Simulation summary

r2SCAN+rVV10 gives a freestanding HfO<sub>2</sub> membrane with (111) faces and 5 cation layers, derived from the polar oIII polymorph (Pca2_1) (polar axis c, with 1 × (3 O replaced by 2 N) on each face per 45 Å² cell) (remark: not checked against measurements) a mean bond length of N bound to 4 cations (at the polarization's positive face) of 2.10 Å, a mean Bader charge of N bound to 4 cations (at the polarization's positive face) of -1.69 e, a mean bond length of O bound to 2 cations (at the polarization's positive face) of 2.00 Å, a mean Bader charge of O bound to 2 cations (at the polarization's positive face) of -1.25 e, a mean bond length of O bound to 3 cations (at the polarization's positive face) of 2.15 Å and a mean Bader charge of O bound to 3 cations (at the polarization's positive face) of -1.34 e.